DFT results

yttrium arsenide Y5As3 (P6_3/mcm, no. 193), point defect Hf(Y) (15-fold site), 1 in every 20 substituted
functional: PET-MAD-S 1.6 (machine-learned potential)
substitution energy: 1.30 eV

hexagonal ZnTe (P6_3mc, no. 186), point defect Mg(Zn), 1 in every 18 substituted
functional: PET-MAD-S 1.6+D3(BJ) (machine-learned potential)
substitution energy: -0.89 eV